DFT results

Crystal & Space group & Functional & Result \\
\hline
monoclinic SnGa8Mg7Se12S8 & Pc, #7 & HSE06+D3 & calculated band gap with spin-orbit coupling 0.73 eV; density 4.38 g/cm³; energy above competing phases 34 meV/atom \\
Mg11Hg4SnTe16 & I-42m & HSEsol & calculated band gap with spin-orbit coupling 0.83 eV; density 4.94 g/cm³; energy above competing phases 41 meV/atom \\
monoclinic ReVCr22O72 & Pm, #6 & HSE & calculated band gap with spin-orbit coupling 1.59 eV \\
orthorhombic NbIrTi7Hf15O48 & Cmm2, #35 & r2SCANh & calculated band gap with spin-orbit coupling 1.82 eV; density 7.97 g/cm³; energy above competing phases 59 meV/atom \\
triclinic ReZn16P7N24 & P1, #1 & r2SCANh & calculated band gap with spin-orbit coupling 1.67 eV; density 5.82 g/cm³; energy above competing phases 88 meV/atom \\
triclinic ZnBe8Se9O37 & P1, #1 & HSE & calculated band gap with spin-orbit coupling 4.73 eV; density 3.13 g/cm³; energy above competing phases 45 meV/atom \\
Mg3Zn15Ge2F40 & P1 & HSE & calculated band gap with spin-orbit coupling 4.44 eV; energy above competing phases 35 meV/atom \\
triclinic SnAl23B8N32 & P1, #1 & HSE & calculated band gap with spin-orbit coupling 1.96 eV \\
tetragonal Zn7HgMg24O32 & P-42m, #111 & HSE & calculated band gap with spin-orbit coupling 2.70 eV \\
triclinic Bi7As9O24 & P1, #1 & HSE & calculated band gap with spin-orbit coupling 3.35 eV \\
triclinic W8PtO23 & P1, #1 & HSE & calculated band gap with spin-orbit coupling 1.06 eV; density 7.45 g/cm³; energy above competing phases 101 meV/atom \\
NaSr5Ca2MnMo7O32 & P-4 & HSE & calculated band gap with spin-orbit coupling 2.35 eV \\